DFT results

| Formula | Space group | Method | Result |
|---|---|---|---|
| La4AlSn8 | Pmm2 | DFT (r2SCAN) | density of states at the Fermi level with spin-orbit coupling 0.35 per eV per atom |
| BaPtZn2Sn | I4mm | DFT (r2SCAN) | density of states at the Fermi level with spin-orbit coupling 0.42 per eV per atom |
| CuAuAl | I4mm | DFT (r2SCAN) | density of states at the Fermi level with spin-orbit coupling 0.25 per eV per atom |
| Ta3WS8 | Imm2 | r²SCAN+rVV10 | density of states at the Fermi level with spin-orbit coupling 0.26 per eV per atom; SOC-corrected cohesive energy 5.80 eV per atom |
| Sr2PdPtAl4 | Amm2 | DFT (r2SCAN) | density of states at the Fermi level with spin-orbit coupling 0.44 per eV per atom |
| Ni8RhPt2 | C2/m | DFT (r2SCAN) | density of states at the Fermi level with spin-orbit coupling 1.11 per eV per atom; SOC-corrected cohesive energy 4.78 eV per atom |
| LaMg2Cu2Sn2 | R-3m | DFT (r2SCAN) | density of states at the Fermi level with spin-orbit coupling 0.24 per eV per atom |
| FePdAgAu | P4mm | DFT (r2SCAN) | density of states at the Fermi level with spin-orbit coupling 0.56 per eV per atom |
| Ba4Sc3UO12 | Im-3m | DFT (r2SCAN) | density of states at the Fermi level with spin-orbit coupling 0.65 per eV per atom |
| Ti5MoPt4 | P4/mmm | DFT (r2SCAN) | density of states at the Fermi level with spin-orbit coupling 0.97 per eV per atom |
| CaMg14Hf | P4/mmm | DFT (r2SCAN) | density of states at the Fermi level with spin-orbit coupling 0.47 per eV per atom; SOC-corrected cohesive energy 1.96 eV per atom |
| K2Np2PuSe6 | C2/m | r²SCAN+rVV10 | density of states at the Fermi level with spin-orbit coupling 0.24 per eV per atom |
| AgAu2Cd4 | R-3m | DFT (r2SCAN) | density of states at the Fermi level with spin-orbit coupling 0.29 per eV per atom |
| ZrPtZn2 | Cmcm | DFT (r2SCAN) | density of states at the Fermi level with spin-orbit coupling 0.55 per eV per atom; SOC-corrected cohesive energy 4.06 eV per atom |
| Ce2Pt2In | P4/mbm | DFT (r2SCAN) | density of states at the Fermi level with spin-orbit coupling 1.37 per eV per atom |
| BiZrSi2O8 | I-4m2 | DFT (r2SCAN) | density of states at the Fermi level with spin-orbit coupling 0.21 per eV per atom |
| SrCa2Pd7Pt2 | R-3m | DFT (r2SCAN) | density of states at the Fermi level with spin-orbit coupling 0.83 per eV per atom |
| Hf3Se4 | P63/m | DFT (r2SCAN) | density of states at the Fermi level with spin-orbit coupling 0.21 per eV per atom |
| YPt2Au | P4/mmm | DFT (r2SCAN) | density of states at the Fermi level with spin-orbit coupling 0.20 per eV per atom |
| Ta6WRh | Pm-3 | DFT (r2SCAN) | density of states at the Fermi level with spin-orbit coupling 0.77 per eV per atom; SOC-corrected cohesive energy 7.43 eV per atom |
| LaAu3 | Pmmn | DFT (r2SCAN) | density of states at the Fermi level with spin-orbit coupling 0.29 per eV per atom |
| Li4Au2PbGe | P-4m2 | DFT (r2SCAN) | density of states at the Fermi level with spin-orbit coupling 0.24 per eV per atom |
| Ca3Pd9B2Bi | P-3m1 | DFT (r2SCAN) | density of states at the Fermi level with spin-orbit coupling 0.17 per eV per atom |
| TiAuIn | P6_3/mmc | DFT (r2SCAN) | density of states at the Fermi level with spin-orbit coupling 0.42 per eV per atom |